Calculated properties

am-SiO<sub>2</sub> with a surface OH concentration of 4.1 per nm², surface O atom (bonded to Si, and to Si of the adsorbate; 0.4 Å below the adsorbate-free surface's top heavy atom; one of 2 alike) beside the adsorbed product of the step O-H* + O-SiPh(OMe)2* → (O)2SiPh(OMe)* + MeOH (earlier: SiPh(OMe)3 binds at O-H and loses OMe as MeOH), at a coverage of 0.69/nm² | r2SCAN ΔSCF on r2SCAN+rVV10 geometries (remark: its lab check passed, but had no case like this; one small patch, and a learned potential made the glass; the surface is metastable, as it has a lower form; the product may have lower forms) | oxygen 1s ionisation energy referred to the adsorbate-free surface's vacuum level after calibration against a single measured line: 538.12 eV | O 1s binding energy shift relative to the substrate peak: -0.08 eV | initial-state contribution to the O 1s core-level shift relative to the substrate peak: -0.06 eV | final-state relaxation term in BE(O 1s) − BE(substrate O 1s): -0.02 eV
am-Al<sub>2</sub>O<sub>3</sub> with a surface OH concentration of 7.2 per nm², surface O atom (bonded to 3 Al; accepting an H bond from O; 3.0 Å below the adsorbate-free surface's top heavy atom) beside intact adsorbed BH3, at a coverage of 0.90/nm² | r2SCAN ΔSCF on r2SCAN+rVV10 geometries (remark: its lab check passed, but had no case like this; one small patch, and a learned potential made the glass; the surface is metastable, as it has a lower form; a bond of the surface opens) | oxygen 1s ionisation energy referred to the adsorbate-free surface's vacuum level after calibration against a single measured line: 535.95 eV | O 1s binding energy shift relative to the substrate peak: -0.08 eV | initial-state contribution to the O 1s core-level shift relative to the substrate peak: -0.20 eV | final-state relaxation term in BE(O 1s) − BE(substrate O 1s): 0.12 eV
bare m-HfO<sub>2</sub>(001) surface, surface O atom (bonded to Hf, and to C of the adsorbate; 0.4 Å above the adsorbate-free surface's top heavy atom) beside reacted acetic acid (split into C2H3O (on Hf and O) and OH (on Hf)), at a coverage of 0.95/nm² | PBEsol ΔSCF on r2SCAN+rVV10 geometries (remark: its lab check passed, but had no case like this; the surface is metastable, as it has a lower form; other products may be lower) | oxygen 1s ionisation energy referred to the adsorbate-free surface's vacuum level after calibration against a single measured line: 538.23 eV | O 1s binding energy shift relative to the substrate peak: 2.04 eV